According to r2SCAN, Pd13Si2 (P-1) has a K0 of 162 GPa.

At the r2SCAN level, LiRuAl2 (P4/mmm) shows a K0 of 105 GPa.

At the r2SCAN level, RbBa3V2ReO12 (P-3m1) shows a K0 of 50 GPa.

At the r2SCAN level, ordered ZrSe1.5S1.5 (P2_1/m) shows a K0 of 29 GPa.

At the r²SCAN+rVV10 level, TaW (Cmmm) shows a K0 of 262 GPa.

At the r²SCAN+rVV10 level, Sr3Sn2Se5 (P-1) shows a K0 of 40 GPa.

According to LDA, MgHf15C8N8 (P1) has a K0 of 270 GPa.

According to r2SCAN, Ga2SiO5 (Pnma) has a K0 of 157 GPa.

At the r2SCAN level, Nd3Si6N11 (P4bm) shows a K0 of 162 GPa.

According to r²SCAN+U, RaNiP2O7 (P2_1/c) has a K0 of 62 GPa.

At the r²SCAN+U level, CoMnAl2O6 (R3) shows a K0 of 233 GPa.

According to r²SCAN+rVV10, Ag2HgGeTe2Se2 (C2) has a K0 of 33 GPa.

According to r2SCAN, Pt5Hg2Al (P4/mmm) has a K0 of 187 GPa.

At the r2SCAN level, BiB2AsO6 (P1) shows a K0 of 50 GPa.

According to r²SCAN+U, LiMnP3O9 (P2_12_12_1) has a K0 of 79 GPa.

According to r2SCAN, Gd2S3-type Y2O3 has a K0 of 156 GPa. In experiments on Y2O3 (Ia-3), the bulk modulus is 145 GPa.

According to r²SCAN+D4, Sc2SeSCl2 (P2/c) has a K0 of 30 GPa.

According to r2SCAN, FeTiN2 (Pmma) has a K0 of 198 GPa.

At the r2SCAN level, RhCu3H (P6_3mc) shows a K0 of 179 GPa.

At the r2SCAN level, K3PtO4 (P4/mmm) shows a K0 of 42 GPa.

According to r2SCAN, ZnAl4 (R-3m) has a K0 of 92 GPa.

At the r2SCAN level, BaTa10S4 (P4/mmm) shows a K0 of 114 GPa.

According to r²SCAN+rVV10, Rb5Ce2GdS8 (Cm) has a K0 of 38 GPa.

At the r2SCAN level, K3W2O7 (I4/mmm) shows a K0 of 115 GPa.

At the r²SCAN+rVV10 level, CaBiO2Cl (P2_1/m) shows a K0 of 49 GPa.

According to r2SCAN, TaRe2 (I4/mmm) has a K0 of 323 GPa.

At the r2SCAN level, Tl3TaO4 (Imm2) shows a K0 of 23 GPa.

According to r²SCAN+rVV10, YInSe2 (R-3m) has a K0 of 43 GPa.

According to r2SCAN, YAl2 (P6_3/mmc) has a K0 of 85 GPa. In experiments on YAl2 (Fd-3m), the bulk modulus is 80 GPa.

At the r2SCAN level, Mg4Co7Ge (Amm2) shows a K0 of 116 GPa.

At the r2SCAN level, NaScZr2N4 (R-3m) shows a K0 of 152 GPa.

According to r²SCAN+rVV10, CuGa (P63/mmc) has a K0 of 119 GPa.